Computed values

Task: estimate the PBEsol on HSE06 geometries result for interstitial N neighboring a substitutional Zr impurity at the Al site (N_i–Zr_Al) in aluminum nitride (charge +1, spin 1/2, about C1 symmetry, nucleus: Al with 4 N at 1.86 to 1.91 Å, 2.42 Å from the atom with the most spin) (remark: the isotropic part lacks core polarization).
Answer: isotropic component of the aluminum-27 hyperfine interaction 41.6 MHz and ²⁷Al anisotropic hyperfine constant b (A∥ = a + 2b) 5.59 MHz

Task: estimate the LDA on PBEsol geometries result for amorphous Mo48Si12N40 (a-Mo48Si12N40) (melt-and-quench method) (remark: a learned potential made the glass).
Answer: DOS at E_F 0.47 states/(eV atom)

Task: estimate the rev-vdW-DF2 result for SiHCl3 adsorbed on Si-terminated IrSi(011) (axes b < a < c) precovered with 2.5 CH2CHCH2 per nm² (slab cell with a surface area of 1.57 nm²).
Answer: q_ads (Bader) -0.02 e, ΔWF on adsorption 0.20 eV and top harmonic vibrational frequency of the adsorbed species 2184 cm⁻¹

Task: estimate the B2GP-PLYP-D3(BJ)//ωB97X-D3(BJ) result for the gas-phase ion-pair formation e⁻ + PdCl2(cod) → PdCl2⁻ + cod⁺ + e⁻ (cod: 1,5-cyclooctadiene) (remark: not checked against measurements).
Answer: minimum energy thermochemically required for the reaction at 0 K 7.51 eV